HgNpGeI6 in P312 by r²SCAN+rVV10 shifted to the HSE06 gap → refractive index at long wavelengths 2.70, electronic permittivity 7.26, refractive index at 589 nm 2.49, birefringence at long wavelengths 0.144, birefringence at 589 nm 0.243, onset of direct absorption at 1 per μm 0.74 eV
intermetallic TiPd$_{4}$Pt in Cmmm by r2SCAN → formation energy -0.55 eV/atom
potassium actinium indium sulfide (K$_{3}$Ac$_{2}$InS$_{6}$) in C2/m by r²SCAN+rVV10 → nearest neighbours (In–S) 2.72 Å, nearest neighbours (Ac–S) 2.98 Å, nearest neighbours (K–S) 3.16 Å
scandium zirconium arsenide (Sc$_{3}$ZrAs$_{4}$) in Cmmm by r2SCAN → field gradient Vzz (Zr) 0.77 ×10²¹ V/m², field gradient's asymmetry (Zr) 0.34, quadrupole coupling size (Zr) 3.29 MHz, highest NQR line (Zr) 0.964 MHz